Calculated properties

HfRhCu₂ in I4/mmm, No. 139 was studied in r²SCAN, where its net moment equals 0.00 μB/atom.